Simulation summary

amorphous InGaZnO4, In atom (bonded to 5 O; to 6 O without the defect; 2.45 Å from the defect) at an O vacancy (charge 0; the missing O was bonded to 3 In and 1 Ga; nearest metals In at 1.9 Å, In at 2.0 Å, In at 2.5 Å, Ga at 2.5 Å and Ga at 2.9 Å) by LAK on r²SCAN geometries (remark: such values missed their lab check, which had only other elements; a learned potential made the glass) -> indium-115 quadrupolar coupling C_Q -141 MHz
amorphous InGaZnO_x (In/Ga/Zn molar ratio 5/1/3), In atom (neighbours O at 2.20, 2.23, 2.23, 2.25, 2.30 and 2.44 Å; H at 1.88 Å; nearest metal Zn at 3.08 Å; 1.88 Å from the defect) at interstitial H (charge -1; as H on metal; nearest metals In at 1.9 Å, In at 1.9 Å, In at 2.5 Å, In at 2.8 Å and Zn at 3.3 Å) by LAK on r²SCAN geometries (remark: such values missed their lab check, which had only other elements; a learned potential made the glass; usually not the lowest form at this charge) -> indium-115 quadrupolar coupling C_Q -161 MHz, η$_{Q}$ 0.42
amorphous ternary oxide containing indium and zinc in a mole ratio of 5 to 1, In atom (bonded to 6 O at 2.07 to 2.34 Å), defect-free, quenched sample 2 by LAK on r²SCAN geometries (remark: such values missed their lab check, which had only other elements; a learned potential made the glass) -> indium-115 quadrupolar coupling C_Q 243 MHz
amorphous In-Ga-Zn oxide (In:Ga:Zn = 4:2:3), In atom (bonded to 5 O at 2.07 to 2.23 Å), defect-free, quenched sample 2 by r²SCAN with semicore states (remark: such values missed their lab check, which had only other elements; a learned potential made the glass; the sign means little, as η is near 1) -> indium-115 quadrupolar coupling C_Q 181 MHz
amorphous In2O3, In atom (bonded to 6 O; 3.71 Å from the defect) at interstitial H (charge -1; as H on metal; nearest metals In at 1.8 Å, In at 2.0 Å, In at 2.2 Å, In at 3.0 Å and In at 3.4 Å) by HSE06 on r²SCAN geometries (remark: such values missed their lab check, which had only other elements; a learned potential made the glass; usually not the lowest form at this charge; includes a lasting rearrangement of the glass) -> indium-115 quadrupolar coupling C_Q 128 MHz
amorphous In-Ga-Zn oxide (In:Ga:Zn = 2:2:1), In atom (with a share of the trapped electrons; neighbours O at 2.13, 2.21, 2.25, 2.37 and 2.45 Å; nearest metal Ga at 2.59 Å; 3.74 Å from the defect) at interstitial H (charge -1; as a hydroxyl; nearest metals Zn at 2.3 Å, Zn at 2.4 Å, Ga at 2.7 Å, Zn at 2.7 Å and Ga at 2.7 Å) by LAK on r²SCAN geometries (remark: such values missed their lab check, which had only other elements; a learned potential made the glass; the structure isn't a minimum in HSE06; metals trap two of the electrons, and in HSE06 such forms are almost never as stable as charge +1) -> indium-115 quadrupolar coupling C_Q 293 MHz, η$_{Q}$ 0.72
amorphous InGaZnO_x (In/Ga/Zn molar ratio 3/1/2), In atom (with a share of the trapped electrons; neighbours O at 2.05, 2.10 and 2.15 Å; nearest metal In at 2.81 Å; 3.07 Å from the defect) at interstitial H (charge -1; as a hydroxyl; nearest metals In at 2.6 Å, In at 2.6 Å, Ga at 2.7 Å, Zn at 2.8 Å and In at 3.1 Å) by r²SCAN (remark: such values missed their lab check, which had only other elements; a learned potential made the glass; it may ionize in a larger cell; metals trap two of the electrons, and in HSE06 such forms are almost never as stable as charge +1) -> indium-115 quadrupolar coupling C_Q 222 MHz, η$_{Q}$ 0.84
amorphous ternary oxide containing indium and gallium in a mole ratio of 3 to 1, In atom (with a share of the trapped electrons; neighbours O at 2.09, 2.10, 2.13 and 2.37 Å; nearest metal In at 2.98 Å; 3.73 Å from the defect) at interstitial H (charge -1; as a hydroxyl; nearest metals In at 2.6 Å, In at 2.8 Å, In at 2.8 Å, In at 2.9 Å and Ga at 3.0 Å) by HSE06 on r²SCAN geometries (remark: such values missed their lab check, which had only other elements; a learned potential made the glass; the structure isn't a minimum in HSE06; it may ionize in a larger cell; metals trap two of the electrons, and in HSE06 such forms are almost never as stable as charge +1; includes a lasting rearrangement of the glass) -> indium-115 quadrupolar coupling C_Q 159 MHz, η$_{Q}$ 0.63